Computed values

ZrNiCuAl in P-6m2, no. 187; r2SCAN meta-GGA; phonon resistivity ρ$_{ph}$ perpendicular to c at T = 300 K: 37.64 μΩ cm; phonon-limited resistivity along the c axis at 300 K: 146.4 μΩ cm; electron-phonon coupling strength λ: 0.532; mean free path l$_e$ of conduction electrons at 300 K: 3.942 nm
Mn$_2$RhIn in F-43m, no. 216; r2SCAN+rVV10 (remark: not the ground state); total magnetic moment per atom: 2.04 μB/atom
Sc$_3$Al in I4/mmm, no. 139, keeping the Sc$_3$Ga lattice; DFT (PBEsol); density of electronic states g(E) within roughly 0.2 eV on either side of the Fermi level: 1.181 states/eV per atom; mean magnitude of the group velocity on the Fermi surface: 1.973 10⁵ m/s; Drude plasma energy ħω_p averaged over directions: 2.870 eV; ω$_p$ (basal plane): 2.582 eV; Drude plasma energy ħω_p along the c axis: 3.372 eV; ⟨ρλ⟩ (orientational average): 16.30 10⁻¹⁶ Ω m²
NbVCl$_6$ in I4/mmm, no. 139; r2SCAN meta-GGA (remark: not the ground state); maximum zone-centre phonon frequency ω$_{max}$ of the modelled cell: 364.2 cm^-1; largest on-site spin moment: 2.431 μ_B